crystal; space group; case; method; remark; result
SiH2Cl2 adsorbed on hydroxylated wurtzite ZnO(10-10), with 3.0 terminal OH, 3.0 bridging OH and 3.0 H2O per nm²; -; coverage 0.75 per nm², intact; r²SCAN+rVV10; at best metastable, as a reacted form is lower in r2SCAN+rVV10; "surface deformation energy 1.50 eV; E_def(adsorbate) 2.61 eV; adsorbate-surface interaction energy relative to the deformed fragments -5.21 eV; nonlocal dispersion contribution to the adsorption energy -0.37 eV; ΔZPE of adsorption 0.04 eV; maximum adsorbate vibrational wavenumber (harmonic approximation) 2304 cm-1"
(201)-twin boundary in the C54 form of TiSi₂; -; with a the shortest axis and c the longest; DFT-r2SCAN; not checked against measurements; work of separation, W_sep 2.63 J/m^2
adsorbed CH₂C(O)CHC(CH)O on Rh(111) with preadsorbed O at 6.0 atoms/nm²; -; 1.01 nm² of surface per periodic cell; rev-vdW-DF2; this method missed its lab check on clean surfaces; "formation energy (gas-phase references: CH₄, H₂O, H₂) 6.57 eV; ΔE_ads relative to the clean surface (positive = weaker adsorption) 1.03 eV"
W substituting for one Ni atom at a depth of 4.0 Å in Ni/Si-terminated NiSi(111); -; shortest axis b, longest axis c; rev-vdW-DF2; -; "W height above the topmost atoms of the clean surface -3.79 Å; off-center displacement of W 0.24 Å; nearest W–Si separation 2.39 Å; nearest W–Ni separation 2.70 Å; Bader effective charge of W 0.03 e; max. host atom displacement 0.25 Å"
amorphous SiO₂ with 4.1 OH/nm²; -; "reaction O-H* + O-Mg(C5H5)* → (O)2Mg* + CpH (later ligand exchange; following O-H* + MgCp2 → O-Mg(C5H5)* + CpH; the grafted Mg is bonded to one O and one OH of the surface), cell cross-section 1.45 nm² parallel to the surface"; rev-vdW-DF2//r²SCAN+rVV10; "r2SCAN+rVV10 missed its lab check on barriers; one patch of a glass that a learned potential made"; "forward activation energy 0.48 eV; reverse barrier from the adsorbed products 0.38 eV; overall energy barrier including desorption (largest rise from any state to a later one) 1.31 eV"
oxygen vacancy in amorphous In–Zn–O (In:Zn = 1:2); -; independent structural model 3 with 156 atoms; HISS + transition-state theory with r²SCAN prefactors; "a learned potential made the glass; not checked against measurements"; "log₁₀ D_eff (cm² s⁻¹) at 100 °C, accounting for trapping in charge state 0, with the Fermi level at the conduction-band minimum -23.6; log₁₀ D_eff (cm² s⁻¹) at 200 °C, accounting for trapping in charge state 0, with the Fermi level at the conduction-band minimum -18.6; log₁₀ D_eff (cm² s⁻¹) at 300 °C, accounting for trapping in charge state 0, with the Fermi level at the conduction-band minimum -15.4; log₁₀ D_eff (cm² s⁻¹) at 400 °C, accounting for trapping in charge state 0, with the Fermi level at the conduction-band minimum -13.1"
rutile TiO₂ supercell (8 formula units) with 2 La and 1 Mo substituting for Ti atoms; -; most stable configuration found, cell and ions fully relaxed, P1 symmetry, ideal rutile axes (a ≤ b); r²SCAN+rVV10; "not checked against measurements; the rutile cell is partly reconstructed"; "lattice parameter a 4.981 Å; unit-cell dimension b 5.037 Å; lattice constant c 3.260 Å; Vf.u. 39.52 Å3; largest deviation of α, β or γ from 90° 11.1 deg"
loss of a C atom from CH₂C* to the Al/Ni-terminated NiAl(110) surface, leaving CH₂* + C*; -; -; RPBE//rev-vdW-DF2; -; intrinsic activation energy of the surface step, from the adsorbed reactant 1.77 eV
wet-etch step in which aqueous HF₂⁻ cleaves SiH₃-Cl at the Si-Cl bond; -; associative pathway, 3 additional explicit waters, etchant concentration 1 mol/L; ωB97M-V/SMD//B3LYP-D4; "this method missed its lab check; rough, as its top isn't a saddle"; "gas-phase electronic component of the free-energy barrier at 25 °C -48.1 kJ mol⁻¹; ΔΔG‡_solv (continuum model, 25 °C) 30.6 kJ mol⁻¹; ZPE part of the Gibbs barrier (25 °C) 2.2 kJ mol⁻¹; thermal contribution to the activation enthalpy (excluding zero-point energy) at 25 °C 3.4 kJ mol⁻¹; -TΔS term in the Gibbs free energy barrier at 25 °C 36.5 kJ mol⁻¹"
F_O in low-density a-InGaZnO₄ (4.75 g/cm³); -; O site, original bond lengths 1.83 Å (Ga), 2.10 Å (In), 2.21 Å (In), Fermi energy at the CBM, relative to ½F₂ and ½O₂; HISS; "a learned potential made the glass; not checked against measurements; one site in one model; includes a lasting rearrangement of the glass"; E_form, charge state -1 -0.01 eV
diamond cubic Si; Fd-3m; Sc on Si's site, net spin 0 μB at charge +1 and 1 μB at charge 0, in a metastable form at charge +1; HISS; -; "configuration-coordinate difference ΔQ between the q = +1 and q = 0 equilibrium geometries 3.34 amu^½ Å; maximum ionic displacement between the +1 and 0 charge states 0.38 Å"
4H-SiC; P6₃mc; B interstitial defect, 4H host, defect charge +1; DFT-PBEsol; from a small supercell, whose images affect the defect strongly; "radial distance R of the 3 nearest C atoms from B 1.74 Å; k_stretch(B–C) for the 3 nearest C atoms 4.3 eV/Å²; radial distance R of the 3 nearest Si atoms from B 2.20 Å; k_stretch(B–Si) for the 3 nearest Si atoms 5.8 eV/Å²; distance from B to each of its 4th through 6th closest Si neighbors 2.29 Å; B–Si stretching force constant for the 4th to 6th nearest Si atoms 1.9 eV/Å²"
surface reaction HF(ads) → F(ads) + H(ads) on Si-terminated NiSi₂(111); -; -; RPBE//rev-vdW-DF2; -; "intrinsic activation energy of the surface step, from the adsorbed reactant 0.65 eV; saddle-point energy with respect to the gaseous reactant 0.59 eV"
gaseous B(OEt)3; -; name: triethoxyborane (TEB); ωB97M-V//ωB97X-D3(BJ); -; E(cation, optimized) − E(cation, neutral geometry) -0.38 eV
Ir(111)-(2×2) with 0.25 ML of O in fcc sites; -; O atom (bonded to C, and to Ir of the surface) of intact adsorbed Mo(CO)6, surface coverage 0.98 nm⁻²; PBEsol ΔSCF on r²SCAN+rVV10 geometries; "its lab check passed, but had no case like this; partly dissociated, with a bond stretched by over 18%; at best metastable, as a reacted form is lower; a bond of the surface opens"; O 1s binding energy (referenced to the Fermi level, calibrated to one measured line) 531.81 eV
amorphous In-Ga oxide (In:Ga = 1:5); -; "In atom (neighbours O at 2.07, 2.07, 2.12, 2.13 and 2.37 Å; nearest metal Ga at 3.06 Å), defect-free, quenched sample 1"; r²SCAN ΔSCF; "not checked against measurements; a learned potential made the glass"; indium 3d core-level binding energy minus its mean value in the film without defects 0.29 eV